1. Sr3CoC3P3 (space group P63/m): DFT-HSE06 CBM effective mass 0.50 m0
2. trigonal ordered Hf0.8Ti0.2S2 (space group P-3m1), neutral sulfur self-interstitial, 45 atoms/cell: HSE06+D3(BJ) calculated largest E_g near the Fermi energy 0.789 eV, calculated energy separation between the highest filled and lowest empty states 0.789 eV
3. rhombohedral Cd2In3AlO8 (space group R-3m), germanium-for-indium substitution, 1 of 6 replaced: DFT-r2SCAN substitution energy E_sub 0.90 eV
4. tetragonal MoPt2Ag (space group P4/mmm), (110) face, 7.9 Å slab: DFT-r2SCAN vacuum work function 4.79 eV
5. tetragonal Hf4CuZn (space group P4/mcc), (101) face, 5.9 Å slab: DFT-HSE06 vacuum work function 3.73 eV
6. tetragonal NbWGe2Si2 (space group P4mm), neutral niobium vacancy, 24 atoms/cell: DFT-r2SCAN density of states within about 0.4 eV of the Fermi energy 0.337 states/eV per atom
7. tetragonal TaCu2Al (space group P4/mmm), (110) face, 8.1 Å slab: DFT-r2SCAN average nearest-neighbor distance ⟨d_NN⟩ 2.530 Å, film thickness measured between the outermost atomic centers 6.476 Å, min. internuclear distance 2.471 Å
8. orthorhombic LaGaO3 (space group Pnma), Ti substituting for La, 1 in 8: r2SCAN+D3(BJ)-ATM calculated largest E_g near the Fermi energy 2.383 eV, calculated energy separation between the highest filled and lowest empty states 0.958 eV [expt.: undoped LaGaO3 (orthorhombic perovskite, Pnma): band gap 4.4 eV]
9. monoclinic Cd4HgS4Te (space group Cm), phosphorus-for-sulfur substitution (site 3 of 4), 1 of 12 replaced: DFT-HSE06 calculated largest E_g near the Fermi energy 0.769 eV, calculated energy separation between the highest filled and lowest empty states 0.000 eV
10. tetragonal KNa2NiO2 (space group I4/mmm), neutral potassium vacancy, relative to the pure elements, supercell of 30 atoms: DFT-r2SCAN (remark: doubtful: the cells may be in different spin or electronic states, so their differences needn't come from the stated change) formation energy E_f -0.05 eV
11. Ag5Cu2 (space group I4/mmm), (110) surface, 10.0 Å film: DFT-PBEsol density of states within about 0.2 eV of the Fermi energy 0.305 states/eV per atom
12. tetragonal Hf4CuS8 (space group I-4m2), neutral hafnium vacancy, relative to the pure elements, supercell of 26 atoms: DFT-r2SCAN formation energy E_f 6.28 eV
13. orthorhombic HfSn2SiO8 (space group Immm), neutral oxygen vacancy (next to 1 Si), relative to the pure elements, supercell of 24 atoms: DFT-r2SCAN formation energy E_f 4.19 eV
14. rhombohedral Ca4Zn3Sn (space group R-3m), (10-10) face, 4.5 Å slab: DFT-r2SCAN density of states within about 0.2 eV of the Fermi energy 0.735 states/eV per atom
15. tetragonal WPt6In (space group P4/mmm), neutral tungsten antisite on the indium site, relative to the pure elements, supercell of 32 atoms: MS1 (remark: doubtful: it includes the strain energy of another functional's geometry) formation energy E_f 2.07 eV
16. monoclinic Sr4O3F2 (space group C2/m), (010) face, 3.6 Å slab: DFT-HSE06 electron affinity χ 1.05 eV